First-principles data

Sb$_{2}$Te$_{3}$ (R$\bar{3}$m, #166) (tetradymite structure, stretched along [2$\bar{1}$$\bar{1}$0] under uniaxial stress) was studied in optB88-vdW, where its true tensile stress at 1% strain equals 0.49 GPa, its true tensile stress at 2.5% strain equals 1.17 GPa and its true tensile stress at 5% strain equals 2.21 GPa. An ordered alloy with Te on 1 of 16 Ru sites in Ru (P63/mmc) (neutral Ru15Te cell of symmetry P-6m2, in tension along [0001], other stresses relaxed) was studied in DFT (PBEsol), where its true tensile stress at 1% strain equals 4.87 GPa, its true tensile stress at 2.5% strain equals 11.6 GPa, its true tensile stress at 5% strain equals 21.5 GPa, its true tensile stress at 7.5% strain equals 29.3 GPa, its true tensile stress at 10% strain equals 34.3 GPa and its true tensile stress at 11.2% strain equals 35.5 GPa.